Calculated properties

| crystal | space group | case | functional | D(E) averaged from about 0.4 eV below to about 0.4 eV above EF [states/eV per atom] |
|---|---|---|---|---|
| MgAu8Ga2 | #2 | - | GGA-PBEsol | 0.260 |
| Sc6Ag5Sn | #71 | - | vdW-DF2 | 1.123 |
| Cu2Al3 | #164 | Zr atom occupying a Cu lattice site, 1 in 18 | r2SCAN meta-GGA | 0.289 |
| SrScPd2Al | #119 | Ga atom occupying an Al lattice site, 1 in 5 | HSE06 hybrid DFT | 0.554 |
| Sc3HfCu2 | P4/mmm | neutral Sc vacancy (8-fold site), 24-atom cell | GGA-PBEsol | 0.981 |
| Hf5TiC2N4 | #164 | - | HSEsol | 0.185 |
| D022 niobium trialuminide | #139 | - | HSE06 hybrid DFT | 0.119 |
| Y2Ni4ZnAs3 | #115 | neutral Ni vacancy (site 2 of 3), 30-atom cell | r2SCAN meta-GGA | 0.502 |